{"compound": "densified SiO₂ glass", "system": "one He atom, at the saddle point of the hop through one cell's limiting aperture, a ring window of 6 Si and 6 O atoms, centered 1.85 Å from the closest atom of the undeformed glass, nearest contact He–O 2.13 Å", "method": "r²SCAN+rVV10", "remark": "the glass is a bond-switching model", "harmonic wavenumber of the guest with the glass held still (highest mode) [cm-1]": 630, "harmonic wavenumber of the guest with the glass held still (2nd highest mode) [cm-1]": 500}